Simulation summary

compound & space group & system & method & result \\
\hline
LiPt4CuZnAl & P4/mmm & (113) surface & PBEsol & work function 4.66 eV \\
Cs2AgTaTe4 & Fddd & neutral Ag vacancy, Ag-rich & r2SCAN & defect formation energy 1.35 eV \\